Computed values

Q: What does r2SCAN meta-GGA give for ZrIr$_2$Cu (P4/mmm)?
A: The lowest optical phonon at the zone centre (negative if imaginary) is 116.8 cm⁻¹, the resistivity from phonons at 300 K (in the basal plane) is 19.40 μΩ cm, the resistivity from phonons at 300 K (along c) is 37.33 μΩ cm, the electron-phonon coupling constant λ is 0.377 and the electrons' mean free path at 300 K is 6.292 nm.

Q: What does r2SCAN meta-GGA give for InBiO$_4$ (Cmcm)?
A: The lowest optical phonon at the zone centre (negative if imaginary) is 56.99 cm⁻¹.

Task: estimate the r2SCAN meta-GGA result for YAu2Sn (I4/mmm).
Answer: density 11.65 g/cm³, mean distance to the nearest neighbour 3.031 Å, lattice constant a 4.952 Å, lattice constant c 6.993 Å and mean distance from the Au site to its 14 nearest neighbours 3.232 Å

Task: estimate the DFT (PBEsol) result for rhombohedral barium silver nitride Ba₂AgN (R3m, no. 160).
Answer: bulk modulus 34 GPa

Task: estimate the DFT (PBEsol) result for Sc$_6$AgAuIn$_4$ (I4/mmm) (remark: without LO-TO splitting).
Answer: highest zone-center phonon frequency 245 cm⁻¹

Task: estimate the HSE06 hybrid DFT result for potassium tellurate (I-42m).
Answer: theoretical band gap 4.88 eV

Task: estimate the HSE06 hybrid DFT result for TaWMo$_4$ (P-3m1).
Answer: density of states within about 0.2 eV of the Fermi level 0.379 states/eV per atom

Task: estimate the DFT (PBEsol) result for MgCd$_4$Se$_2$Te$_3$ (R3m) (at 4 GPa).
Answer: theoretical band gap 0.45 eV

Task: estimate the r2SCAN meta-GGA result for Sr$_2$MnO$_3$ (Immm) (+0.5% uniaxial strain along [010]).
Answer: density of states within about 0.2 eV of the Fermi level 0.103 states/eV per atom, spin polarisation near the Fermi level 5.15 %, largest spin moment on one atom 3.232 μB, energy relative to the unstrained cell 0.193 meV/atom and uniaxial stress, positive in tension 0.998 GPa

Q: What does r2SCAN meta-GGA give for Ba$_3$As$_2$P (P-62m) (remark: without LO-TO splitting)?
A: The highest zone-center phonon frequency is 410 cm⁻¹.

Q: What does DFT (PBEsol) give for Ca$_2$OsO$_6$ (P-3) (on the lattice of Sr2OsO6) (remark: without LO-TO splitting)?
A: The highest zone-center phonon frequency is 786 cm⁻¹.

Q: What does DD-RSH-CAM give for Mg2CdZnTe4 (Cm) (+1.5% uniaxial strain along [010], other dimensions held)?
A: The theoretical smallest direct gap is 2.673 eV.

Q: What does optB86b-vdW give for VCoGe (F-43m)?
A: The lowest optical phonon at the zone centre (negative if imaginary) is 251.1 cm⁻¹.

Task: estimate the MACE-MPA-0 (machine-learned potential) result for KCa$_2$TaO$_5$ (Immm).
Answer: shear modulus (Hill average) 55.49 GPa, Young's modulus (Hill average) 142.4 GPa, Poisson's ratio (Hill average) 0.283, longitudinal speed of sound in a polycrystal 6.229 km/s, transverse speed of sound in a polycrystal 3.425 km/s and elastic Debye temperature 462.6 K

Q: What does r2SCAN meta-GGA give for CsMgSb (P4/nmm)?
A: The lowest optical phonon at the zone centre (negative if imaginary) is 52.00 cm⁻¹, the mean lattice thermal conductivity at 300 K is 2.207 W/(m K), the lattice thermal conductivity across the c axis at 300 K is 2.890 W/(m K), the lattice thermal conductivity along the c axis at 300 K is 0.842 W/(m K) and the mean lattice thermal conductivity at 300 K with a single isotope of each element is 2.234 W/(m K).

Q: What does HSE06 hybrid DFT give for LaZnSi (P6$_3$/mmc)?
A: The volume is 22.6 Å³ per atom.